BaYCuSe3 in Cmcm, (130) surface by RPBE (remark: on (130), C next to Cu, O to Ba and Se) => dissociation barrier of adsorbed CO2 (RPBE) 2.76 eV, final-state energy EFS for CO2 dissociation (adjacent fragments, RPBE) 2.23 eV, ETS for CO2 dissociation in RPBE 2.60 eV
NdZnGe in No. 194, (10-14) facet by RPBE (remark: on (10−14), C next to Zn, O to Nd) => dissociation barrier of adsorbed CO2 (RPBE) 0.61 eV
YGa6 in No. 125, (201) facet by RPBE (remark: on (201), C next to Ga, O to Ga and Y) => dissociation barrier of adsorbed CO2 (RPBE) 0.74 eV, RPBE energy barrier for dissociative chemisorption of CO2(g) 0.602 eV, ETS for CO2 dissociation in RPBE 0.60 eV
chalcopyrite lithium indium diselenide, (110) facet by RPBE (remark: on (110), C next to Se, O to In and Li) => dissociation barrier of adsorbed CO2 (RPBE) 2.31 eV, RPBE energy barrier for dissociative chemisorption of CO2(g) 2.154 eV, final-state energy EFS for CO2 dissociation (adjacent fragments, RPBE) 1.89 eV, ETS for CO2 dissociation in RPBE 2.15 eV
Sc5Te4 in No. 87, (110) facet by RPBE (remark: on (110), next to Sc) => dissociation barrier of adsorbed CO2 (RPBE) 1.06 eV